compound & space group & functional & result \\
\hline
filled skutterudite SnCo$_{4}$Sb$_{12}$ & - & DFT-r2SCAN & Im ε$_{inter}$ at ħω = 3 eV 26; Im ε$_{inter}$ at ħω = 5 eV 7.7 \\
Mo$_{3}$S$_{3}$Br & #148 & DFT-r2SCAN & Im ε$_{inter}$ at ħω = 3 eV 14; Im ε$_{inter}$ at ħω = 5 eV 8.5 \\
NiErGe & #62 & DFT-r2SCAN & Im ε$_{inter}$ at ħω = 3 eV 12; Im ε$_{inter}$ at ħω = 5 eV 9.2 \\
Mg6HgCd2 & P-62m & DFT-r2SCAN & Im ε$_{inter}$ at ħω = 3 eV 5.2; Im ε$_{inter}$ at ħω = 5 eV 1.2 \\
Ru$_{12}$La$_{2}$Si$_{7}$ & #174 & DFT-r2SCAN & Im ε$_{inter}$ at ħω = 0.5 eV 95; Im ε$_{inter}$ at ħω = 0.75 eV 56; Im ε$_{inter}$ at ħω = 1 eV 41; Im ε$_{inter}$ at ħω = 1.25 eV 35; Im ε$_{inter}$ at ħω = 1.5 eV 25; Im ε$_{inter}$ at ħω = 2 eV 25 \\
PdTi$_{4}$C$_{2}$ & #63 & DFT-r2SCAN & Im ε$_{inter}$ at ħω = 0.5 eV 65; Im ε$_{inter}$ at ħω = 0.75 eV 50; Im ε$_{inter}$ at ħω = 1 eV 41; Im ε$_{inter}$ at ħω = 1.25 eV 27; Im ε$_{inter}$ at ħω = 1.5 eV 18; Im ε$_{inter}$ at ħω = 2 eV 14 \\
Al$_{5}$IrNiSr & #44 & DFT-r2SCAN & Im ε$_{inter}$ at ħω = 0.5 eV 66; Im ε$_{inter}$ at ħω = 0.75 eV 37; Im ε$_{inter}$ at ħω = 1 eV 35; Im ε$_{inter}$ at ħω = 1.25 eV 31; Im ε$_{inter}$ at ħω = 1.5 eV 23; Im ε$_{inter}$ at ħω = 2 eV 14 \\
Sc2NiPt2 & Immm & DFT-r2SCAN & Im ε$_{inter}$ at ħω = 3 eV 13; Im ε$_{inter}$ at ħω = 5 eV 8.5 \\
Cu$_{3}$SeS & #40 & DFT-r2SCAN & Im ε$_{inter}$ at ħω = 0.5 eV 28; Im ε$_{inter}$ at ħω = 0.75 eV 11; Im ε$_{inter}$ at ħω = 1 eV 6.2; Im ε$_{inter}$ at ħω = 1.25 eV 3.5; Im ε$_{inter}$ at ħω = 1.5 eV 2.1; Im ε$_{inter}$ at ħω = 2 eV 1.0 \\
Ag$_{2}$NiMg$_{8}$ & #12 & DFT-r2SCAN & Im ε$_{inter}$ at ħω = 3 eV 6.7; Im ε$_{inter}$ at ħω = 5 eV 1.6 \\
PtCa$_{4}$ & #64 & r2SCAN+rVV10 & Im ε$_{inter}$ at ħω = 0.5 eV 69; Im ε$_{inter}$ at ħω = 0.75 eV 59; Im ε$_{inter}$ at ħω = 1 eV 33; Im ε$_{inter}$ at ħω = 1.25 eV 19; Im ε$_{inter}$ at ħω = 1.5 eV 12; Im ε$_{inter}$ at ħω = 2 eV 6.4 \\
Mg2PdSi & P63/mmc & DFT-r2SCAN & Im ε$_{inter}$ at ħω = 3 eV 14; Im ε$_{inter}$ at ħω = 5 eV 6.1 \\